Compound; Space group; Case; Method; ⟨ε⊥⟩ [%]
LuCoGa5; P4/mmm, no. 123; +1.6% uniaxial strain parallel to [110]; r2SCAN meta-GGA; -0.446
ScPdSn; P-62m; -2% uniaxial strain along [0001]; r2SCAN meta-GGA; 0.658
BaPtCdGa2; I-4m2, no. 119; -1.5% uniaxial strain parallel to [110]; r2SCAN meta-GGA; 0.639
Pb5SnS3Te3; P3m1, no. 156; +1.2% uniaxial strain parallel to [0001]; HSE06 hybrid DFT; -0.369
InSiS3; P-31m, no. 162; +3% uniaxial strain parallel to [1-100]; HSE06+D3; -0.697
Pd8Te; I4/mmm, no. 139; +0.75% uniaxial strain parallel to [110]; r2SCAN meta-GGA; -0.357
CaAu2Sn7; I4/mmm, no. 139; +0.75% uniaxial strain parallel to [001]; r2SCAN meta-GGA; -0.282
CoNi4; R-3m, no. 166; -1.2% uniaxial strain parallel to [0001]; DFT (PBEsol); 0.271
Fe2Co3Cu3; P-4m2, no. 115; +2% uniaxial strain parallel to [110]; DFT (PBEsol); -0.611
MgGa2SSe3; P1, no. 1; -1% uniaxial strain parallel to [001]; HSE06 hybrid DFT; 0.278
MoRuCo; P63/mmc; +1.5% uniaxial strain along [1-100]; r2SCAN meta-GGA; -0.416
RhPdAs; P-62m; +2% uniaxial strain along [0001]; r2SCAN meta-GGA; -0.634
GeSc4Se7; P-3m1, no. 164; +0.75% uniaxial strain parallel to [11-20]; r2SCAN+rVV10; -0.176
NbW3Se6Te2; P-6m2, no. 187; +1.6% uniaxial strain parallel to [1-100]; r2SCAN+D3(BJ); -0.483
Be3CdHg3S7; R3m, no. 160; +1% uniaxial strain parallel to [0001]; r2SCAN meta-GGA; -0.374
Ti2InN; P63/mmc; -1.6% uniaxial strain along [1-100]; r2SCAN meta-GGA; 0.379
hexagonal Ni3Sn; -; -2% uniaxial strain parallel to [0001]; r2SCAN meta-GGA; 0.612
TaW2SnS8; P3m1, no. 156; +1% uniaxial strain parallel to [11-20]; r2SCAN+D3(BJ); -0.206
PdNiInSn; P4mm, no. 99; -1.2% uniaxial strain parallel to [001]; r2SCAN meta-GGA; 0.486
Pt2In3; P-3m1, no. 164; -1.5% uniaxial strain parallel to [0001]; r2SCAN meta-GGA; 0.578
RhLiZnGa; Pm, no. 6; +0.75% uniaxial strain parallel to [001]; r2SCAN meta-GGA; -0.173
zircon gadolinium vanadate; -; +1% uniaxial strain parallel to [110]; DFT (PBEsol); -0.425
Ta2W4Mo; R-3m, no. 166; +1.2% uniaxial strain parallel to [0001]; r2SCAN meta-GGA; -0.398
tetragonal lead tungstate; -; -0.5% uniaxial strain parallel to [001]; HSE06 hybrid DFT; 0.157